Simulation summary

Task: estimate the PBE result for YScIn2N4 (space group Cm).
Answer: mean electron effective mass 0.14 electron masses

Task: estimate the HSE06 result for a 2D sheet of Bi2InSbTe6.
Answer: computed smallest direct gap 1.297 eV